DFT results

## hexagonal lanthana [P-3m1, #164], Sr_La-H_i pair, charge 0, C1 symmetry, local vibrational mode: the 2nd highest of 3, a bend or wag of H across its bond to O
RPBE at r2SCAN's lattice results
harmonic vibrational frequency: 1121 1/cm

## α-cristobalite SiO2(101) surface with 4.9 single silanol groups per nm², band of the O-H stretch of hydrogen-bonded OH bonded to Si (one mode per cell) at the reacting site after the step O-Hf(C5H5)(OH)2* + H2O → O-Hf(OH)3* + CpH (earlier: HfCp(NMe2)3 binds at O-H and loses NMe2 as HNMe2, then H2O replaces the grafted group's NMe2 with OH, releasing HNMe2 (twice)), computational cell 1.6 nm² in area
rev-vdW-DF2 results
remark: such values missed their lab check in r2SCAN+rVV10; the product may have lower forms
harmonic frequency: 3020 1/cm

## corundum (aluminum oxide), Si_Al-O_i pair, charge -3, C1 symmetry, local vibrational mode: the only one found about its light atoms, mostly of atoms other than the defect's Si and O
DFT (r2SCAN) results
remark: its lab check passed, but had no case like this; may depend on the cell's size and k-points
harmonic vibrational frequency: 957 1/cm
harmonic vibrational frequency with ¹⁸O substituted for ¹⁶O at the defect O atom: 953 1/cm
ω_harm (¹⁶O→¹⁸O, one O at 1.78 Å from defect Si): 931 1/cm

## bixbyite yttria, Si_Y-Va_O pair, charge -1, C1 symmetry, local vibrational mode: the highest of 2, an asymmetric O-Si-O stretch
DFT (r2SCAN) results
remark: its lab check passed, but had no case like this
harmonic vibrational frequency: 713 1/cm
harmonic vibrational frequency with silicon-30 substituted for the defect's silicon-28 atom: 705 1/cm

## hydroxylated m-HfO2(001) with 7.6 bridging OH/nm², band of the skeletal bend at Hf bonded to six O (mixed with the Mo-O stretch of O bonded to two Hf and Mo; skeletal bend at Mo bonded to Cl and five O; one mode per cell) at the reacting site before the step O-H* + O-MoO2Cl* → (O)2MoO2* + HCl (earlier: MoO2Cl2 binds at O-H and loses Cl as HCl), computational cell 1.1 nm² in area
rev-vdW-DF2 results
remark: such values missed their lab check in r2SCAN+rVV10; less sure, as it couples to atoms that were held
harmonic frequency: 614 1/cm

## adsorbate-free Mo(110), band of the skeletal bend at C bonded to three C and Ru (the 2nd highest in wavenumber of 3 such; 2 modes per cell) at the reacting site after the step Ru(dmbd)(CO)3 → Ru(dmbd)(CO)2* + CO* (dmbd = 2,3-dimethylbutadiene), computational cell 1.1 nm² in area
DFT (PBEsol) results
remark: such values missed their lab check in r2SCAN+rVV10; the product may have lower forms
intensity-weighted average harmonic wavenumber: 488 1/cm

## a-InGaZnO4 surface at a coverage of 6.9 OH/nm², band of the O-H stretch of hydrogen-bonded OH bonded to Mo (one mode per cell) at the reacting site after the step O-MoO2Cl* + H2O → O-MoO2(OH)* + HCl (earlier: MoO2Cl2 binds at O-H and loses Cl as HCl), computational cell 1.2 nm² in area
r2SCAN+rVV10 results
remark: such values missed their lab check in r2SCAN+rVV10; one small patch, and a learned potential made the glass; the product may have lower forms
harmonic frequency: 1806 1/cm
harmonic vibrational frequency upon H-to-D isotopic substitution: 1350 1/cm

## β-Si3N4(0001) with 6.0 NH2 and 6.0 NH per nm², gain peak (mostly the C-N stretch of N bonded to C and Mo) in the infrared difference spectrum (after less before, reacting groups only, field normal to the surface, 20 cm-1 line width) of the step N-H* + Mo(NtBu)2(NMe2)2 → N-Mo(NtBu)2(NMe2)* + HNMe2, 1.5 nm² cell
r2SCAN+rVV10 results
remark: such values missed their lab check in r2SCAN+rVV10; the product may have lower forms
harmonic frequency: 1276 1/cm

## zinc-blende indium(III) phosphide [F-43m, #216], P_In-S_P pair, charge +1, C3v symmetry, local vibrational mode: the 2nd highest of 6 found about its light atoms
PBEsol at r2SCAN's lattice results
remark: further local modes may be missing
harmonic mode frequency ω (64-site supercell, Brillouin zone sampled at one point): 357 1/cm

## adsorbate-free Al(111), band of the skeletal bend at N bonded to two Al and two C (mixed with the symmetric Al-N stretch of N bonded to two Al and two C; one mode per cell) at the reacting site after the step SiMe3* → SiMe2* + Me* (earlier: SiMe3(NMe2) dissociates at its bond to NMe2), computational cell 1.1 nm² in area
r2SCAN+rVV10 results
remark: such values missed their lab check in r2SCAN+rVV10; the product may have lower forms
harmonic frequency: 498 1/cm
harmonic vibrational frequency upon H-to-D isotopic substitution: 433 1/cm

## H-terminated Si(001)-(2×1), band of the bend of GeH bonded to B, Ge and two Si (mixed with the Ge-B stretch of BH2 bonded to two Ge; 2 modes per cell) at the reacting site after the step BH3(g) + H* → BH2* + H2(g) (at a surface Ge atom next to Ge), computational cell 2.4 nm² in area
rev-vdW-DF2 results
remark: the product may have lower forms
intensity-weighted average harmonic wavenumber: 524 1/cm

## 3C-silicon carbide, C_Si-H_i pair, 3C polytype, charge +1, C3v symmetry, local vibrational mode: the 3rd highest of 4, mostly of atoms other than the defect's H and C, in a phonon gap
RPBE at r2SCAN's lattice results
remark: its lab check passed, but had no case like this
harmonic mode frequency ω (90-site supercell, Brillouin zone sampled at one point): 666 1/cm

## otherwise H-terminated Si0.5Ge0.5(001)-(2×1), band of the symmetric Ge-H stretch of GeH3 bonded to Si (2 modes per cell) at the reacting site after the step Ge2H6(g) → GeH3* + GeH3* (at the two atoms of one dimer (bare Si and bare Si)), computational cell 2.5 nm² in area
rev-vdW-DF2 results
remark: the product may have lower forms
intensity-weighted average harmonic wavenumber: 2037 1/cm

## zinc-blende gallium(III) arsenide, B_Ga-H_i pair, charge -1, C3v symmetry, local vibrational mode: the highest of 4, mainly a stretch of B-H
RPBE at r2SCAN's lattice results
harmonic mode frequency ω (64-site supercell, Brillouin zone sampled at one point): 2393 1/cm

## zinc-blende boron arsenide, Va_B-H_i pair, charge 0, C3v symmetry, local vibrational mode: the highest of 2, mainly a stretch of As-H
PBEsol at r2SCAN's lattice results
harmonic mode frequency ω (64-site supercell, Brillouin zone sampled at one point): 1945 1/cm

## monoclinic ZrO2 [P21/c], Ge on Zr's site next to interstitial O, charge 0, at a 4-fold site of O, C1 symmetry, local vibrational mode: the only one, mainly a stretch of O-O
RPBE at r2SCAN's lattice results
remark: its lab check passed, but had no case like this; the structure may be metastable in r2SCAN
harmonic vibrational frequency: 915 1/cm

## wurtzite gallium(III) nitride, B_Ga-N_i pair, charge 0, Cs symmetry, local vibrational mode: the 3rd highest of 10
HSE06 at r2SCAN's lattice results
harmonic vibrational frequency: 809 1/cm

## p(2×2)-O on Ru(0001) at a quarter monolayer in hcp hollows, band of the Mo-O stretch of O bonded to Mo and Ru (one mode per cell) at the reacting site after the step MoO2Cl2 → MoO2Cl* + Cl*, computational cell 1.0 nm² in area
rev-vdW-DF2 results
remark: such values missed their lab check in r2SCAN+rVV10; the product may have lower forms
harmonic frequency: 770 1/cm

## Ir(111) covered by a quarter monolayer of fcc-hollow O in a (2×2) structure, band of the rock of CH2 bonded to C and Ir (mixed with the skeletal bend at C bonded to three C and Pt; one mode per cell) at the reacting site after the step Pt(MeCp)Me3 → C9H15Pt* + H* (Pt(MeCp)Me3 dissociates at a C-H bond of the ring's methyl), computational cell 1.0 nm² in area
r2SCAN+rVV10 results
remark: such values missed their lab check in r2SCAN+rVV10; the product may have lower forms; less sure, as it couples to atoms that were held
harmonic frequency: 349 1/cm
harmonic vibrational frequency upon H-to-D isotopic substitution: 297 1/cm

## wurtzite zinc(II) oxide [P63mc, #186], Al_Zn-Li_Zn pair, charge 0, Cs symmetry, local vibrational mode: the 7th highest of 10, in a phonon gap
DFT (r2SCAN) results
remark: its lab check passed, but had no case like this
harmonic vibrational frequency: 351 1/cm
harmonic mode frequency ω (defect Li as ⁶Li instead of ⁷Li): 354 1/cm

## adsorbate-free Cu(111), gain peak (mostly the C-O stretch of CO bonded to Mo; the 2nd highest in wavenumber of 3 such) in the infrared difference spectrum (after less before, reacting groups only, field normal to the surface, 20 cm-1 line width) of the step Mo(CO)6 → Mo(CO)5* + CO*, computational cell 0.9 nm² in area
r2SCAN+rVV10 results
remark: such values missed their lab check in r2SCAN+rVV10; the product may have lower forms
harmonic frequency: 2032 1/cm

## OH/H-terminated AlN(10-10) (one OH on each surface Al, one H on each surface N), band of the N-H stretch of hydrogen-bonded NH bonded to three Al (one mode per cell) at the reacting site after the step O-H* + HfCl4 → O-HfCl3* + HCl, computational cell 0.9 nm² in area
rev-vdW-DF2 results
remark: the product may have lower forms
harmonic frequency: 3164 1/cm